TiPt5(1 0 0) surface (#65), 7.7 Å film by HISS -> computed band gap 0.0 eV